DFT results

Compound; Symmetry; Functional; Result
Ag3AuSr6; No. 11; DFT (r2SCAN); "shortest Ag–Ag bond length 2.83 angstrom; nearest-neighbour Ag–Au distance 3.06 angstrom; nearest-neighbour Sr–Ag distance 3.20 angstrom; nearest-neighbour Sr–Au distance 3.23 angstrom"
Ca5Ru2N6; C2/c; DFT (r2SCAN); "nearest-neighbour Ru–N distance 1.83 angstrom; nearest-neighbour Ca–N distance 2.34 angstrom"
Hf4O; No. 64; DFT (r2SCAN); nearest-neighbour Hf–O distance 2.24 angstrom
Fe6CoNi; R-3m; DFT (r2SCAN); "nearest-neighbour Fe–Co distance 2.45 angstrom; shortest Fe–Fe bond length 2.45 angstrom; nearest-neighbour Fe–Ni distance 2.47 angstrom"
Cu3GeSe2S2; C2; DFT (r2SCAN); "nearest-neighbour Cu–S distance 2.25 angstrom; nearest-neighbour Ge–S distance 2.28 angstrom; nearest-neighbour Cu–Se distance 2.39 angstrom"
GeMg2Zn3; No. 166; DFT (r2SCAN); "shortest Zn–Zn bond length 2.52 angstrom; nearest-neighbour Zn–Ge distance 2.76 angstrom; nearest-neighbour Mg–Zn distance 2.98 angstrom"
MoZr; No. 129; DFT (r2SCAN); "shortest Mo–Mo bond length 2.67 angstrom; nearest-neighbour Zr–Mo distance 2.94 angstrom"
MnO2Zn; No. 33; r2SCAN+U; "nearest-neighbour Zn–O distance 1.97 angstrom; nearest-neighbour Mn–O distance 2.05 angstrom"